Computed values

We ran r2SCAN on the (100) facet of Bi$_{2}$Th [No. 129] (t$_{film}$ = 11.3 Å) and found that its surface energy is 0.92 J/m².

When the (110) surface of B2 ZrRu [Pm-3m] (4.6 Å film) is calculated with r2SCAN, the surface energy is 2.10 J/m².